Calculated properties

r2SCAN predicts that thallium replacing silicon (Tl_{Si}) (site 2 of 2) in NiSi₃P₄ (Fmm2, #42) ((110)-oriented, in-plane biaxial strain of +0.75%, 1 of 12 sites doped) (remark: doubtful: it includes the strain energy of another functional's geometry) has a substitution energy of 1.70 eV.

PBE+D4 predicts that a neutral cadmium vacancy (V_{Cd}) (site 2 of 5) in Cd₅HgS₃Te₃ (Pm, #6) (24-atom supercell, elemental reference states) has a defect formation energy of 2.28 eV.

PBE gives a neutral germanium vacancy (V_{Ge}) (site 2 of 3) in Ge₅Si₉ (C2, #5) (silicon-rich, 28 atoms/cell) a defect formation energy of 3.53 eV.

r2SCAN gives Au₄Ga₂Sn₄BiSb (P-42m, #111) (remark: doubtful: it includes the strain energy of another functional's geometry) an energy of mixing from Au2GaSn2Sb and Au2GaSn2Bi in the P-4m2 structure of -0.446 meV/atom.

Experiment gives Mo3InSe3 (P63/m) a = 8.88, c = 4.49 Å. PBE gives Mo3InSe3 (P63/m) a lattice constant a of 9.106 Å and a lattice constant c of 4.512 Å.

PBE predicts that a (010) slab of CrWB₂ (Amm2, #38) (slab thickness = 9.1 Å) (remark: doubtful) has a density of states within about 0.2 eV of the Fermi level of 0.663 states/eV per atom.

optB88-vdW gives a 2D slab of ordered HfSe₀.₅S₁.₅ (remark: doubtful) an ionization energy of 6.28 eV.

PBE gives iridium replacing platinum (Ir_{Pt}) (next to 4 Co and 8 Cu) in Co₃Pt₂Cu₃ (P-4m2, #115) (12.5% Ir substitution) a density of states within about 0.4 eV of the Fermi level of 1.045 states/eV per atom, a spin polarisation near the Fermi level of -63.48 %, a net spin moment of the cell of 25.41 μB and a largest spin moment on one atom of 1.869 μB.

PBE gives Al₃NP₂ (P3m1, #156) a calculated gap between filled and empty levels of 0.100 eV.

In experiments on Al (Fm-3m), the mean surface energy is 0.98 J/m² (crystal-vapor). WC predicts that a (10-11) slab of Al (R-3m, #166) (slab thickness = 5.8 Å) (remark: doubtful: it includes the strain energy of another functional's geometry) has a surface energy of 0.75 J/m2.

revPBE predicts that Co₃NiSi₂ (P2₁/m, #11) has a density of states within about 0.4 eV of the Fermi level of 0.860 states/eV per atom.

MACE-MPA-0 (machine-learned potential) predicts that Si3C2Ge (Imm2) has a volume of 13.3 Å³/atom.

LDA predicts that a neutral sulfur vacancy (V_{S}) (next to 1 Cd and 3 Zn) in ordered Cd₀.₅Zn₀.₅S (R3m, #160) (28-atom supercell, elemental reference states) has a defect formation energy of 3.79 eV.

LDA predicts that a 2D slab of BN (P-6m2, #187) (3-layer) has a cleavage energy of 0.19 J/m2.

PBEsol predicts that a neutral Ti vacancy in TiNb2TaSi4 (Pmm2) (32-atom cell) has a mean outward shift of the defect site's first shell of neighbours of -0.084 Å and a largest shift of a host atom of 0.166 Å.

vdW-DF-C09 gives the (100) surface of FeB-type TiSi (Pnma) (6.5 Å film) a work function of 2.84 eV.

LDA predicts that a neutral S vacancy (next to 4 Hg) in Hg2Zn3S2Te3 (Cm) (30-atom cell, from the pure elements) (remark: doubtful: it includes the strain energy of another functional's geometry) has a defect formation energy of 1.69 eV.

HSE06@PBE gives a 2D slab of brucite MgH₂O₂ (P-3m1, #164) (3-layer) a calculated band gap of 5.03 eV.

r2SCAN gives a (11-20) slab of ordered Sc₀.₅In₀.₅N (R-3m, #166) (slab thickness = 6.5 Å) an ionization energy of 4.42 eV.

PBEsol predicts that a (100) slab of perovskite NaSbO₃ (slab thickness = 11.0 Å) has an ionization energy of 6.23 eV.

PET-OMAD-S (machine-learned potential) predicts that a (11-20) slab of InGaZnO₄ (R3m, #160) (slab thickness = 6.6 Å) has a surface energy of 1.09 J/m2.

PBE predicts that the (001) surface of monoclinic ZrO2 (P21/c) (10.6 Å film) has a mean distance to the nearest neighbour of 2.012 Å, a distance between the film's outermost nuclei of 10.05 Å and a shortest distance between two atoms of 1.975 Å.

PBEsol predicts that a (110)-oriented film of MnTe (approximately 10 Å thick) (remark: not the ground state) has a net moment of 2.16 μB/atom.

LDA predicts that a neutral tungsten antisite on the molybdenum site (W_{Mo}) (site 2 of 2) in WMoS₃Te (P3m1, #156) (48-atom supercell, elemental reference states) (remark: doubtful: it includes the strain energy of another functional's geometry) has a defect formation energy of 0.16 eV.